First-principles data

AM05 run on D022 NbPd3 in I4/mmm, Li atom occupying a Pd lattice site (Li_Pd) (site 1 of 2), 16.7% Li doping finished: electronic DOS in a window of about ±0.4 eV centered on the Fermi energy = 0.621 states/eV per atom
r2SCAN run on C11b AlCr2, Hf atom occupying a Cr lattice site (Hf_Cr), substituted fraction x = 1/18 finished: electronic DOS in a window of about ±0.4 eV centered on the Fermi energy = 0.722 states/eV per atom